Crystal  Case  Theory  Remark  Kinetic energy of the reflected He [eV]  Share of its energy that the reflected He keeps [%]  Exit angle of the reflected He (from the normal) [degrees]  Scattering angle of the reflected He (from its incident direction) [degrees]
clean W(100) surface  one impact of a neutral 8 eV He atom, incidence along the surface normal, lateral distance 1.87 Å to an W atom at the top and 0.60 Å to an W atom 1.5 Å below the top, slab temperature 0 K  r²SCAN molecular dynamics  one trajectory, not a mean  7.27  90.9  26  154